* InGaAlP3 [I4mm], on the lattice of InGaAlAs3: HSE06 computed band gap 0.00 eV